Calculated properties

Task: estimate the r2SCAN+rVV10 result for cadmium metaarsenate (CdAs2O6) [P-31m, #162].
Answer: maximum eigenvalue of the hole effective-mass tensor 1.79 m_e, splitting between the top two valence bands at the VBM 0.18 eV, smallest vertical gap to the next band up among states near the conduction band edge 2.86 eV, smallest energy separation to the next band among states near the valence band maximum 0.00 eV, energy separation between the CBM and the opposite-spin conduction band edge 0.00 eV and magnitude of the exchange splitting of the valence band edge 0.00 eV

Task: estimate the r2SCAN+rVV10 result for RbAuS [Cmcm, #63].
Answer: formation energy per atom -0.9 eV atom⁻¹

Task: estimate the r²SCAN result for the (001) surface of Li2PdH2 [I4/mmm].
Answer: work function Φ 2.0 eV

Experiment gives In2Te3 (F-43m) a density of 5.8 g/cm³ and a cohesive energy of 2.72 eV per atom (heats of formation).
Task: estimate the r²SCAN result for In2Te3 [Cc].
Answer: theoretical density 5.46 g cm⁻³, formation energy with respect to competing phases -6 meV/atom and cohesive energy of the solid 2.78 eV atom⁻¹

Task: estimate the r²SCAN result for Ca5Pt3 [I4/mcm, #140].
Answer: calculated bandgap 0.0 eV

Q: What does HSE (33% exact exchange) defect and phase energies in mass action give for MgTe:Na ([Na] = 10^16.5 cm⁻³, growth temperature 325 °C, anion share 1)?
A: The decimal logarithm of the solubility in atoms per cubic centimetre is 16.14 and the thermodynamic supersaturation is 0.0278 eV.

Q: What does VASP (PBE) give for Zn impurity in Ag at 350 °C and +0.7 GPa (remark: positive pressure is hydrostatic tension)?
A: The E_bind(sol–vac) is 0.0136 eV, the Ω_rel of the solute is -2.96 Å^3, the ν_0 is 1.09 THz and the log₁₀ solute diffusivity (cm²/s) is -12.27.

Q: What does our DFT code (r2SCAN) give for WSe2, doped with 10^17.1 cm⁻³ Ta, grown at 600 °C with anion share 0.3 and 10^−3.5 bar of hydrogen, annealed at 425 °C (remark: in holes, at the solubility limit)?
A: The log10 of the doping limit in cm⁻³ is 20.58.

Task: estimate the r2SCAN energies of spin-polarised determinants result for the NV⁻ colour centre with one back-position Ge atom in diamond strained by (−0.5, −0.5, 0)%.
Answer: triplet-to-singlet excitation energy 0.21 eV

Q: What does r2SCAN+rVV10 give for Ce3Ru2B2N3 [I4/mmm, #139]?
A: The theoretical density is 8.18 g cm⁻³, the formation energy with respect to competing phases is 20 meV/atom, the cohesive energy of the solid is 6.55 eV atom⁻¹ and the density of states at the Fermi level is 0.78 per eV per atom.

Task: estimate the r²SCAN result for PdAl3 [Cmcm, #63].
Answer: net spin moment 0.0 μB per atom

Q: What does r²SCAN give for RhZnSb [Pnma, #62]?
A: The formation energy per atom is -0.2 eV atom⁻¹.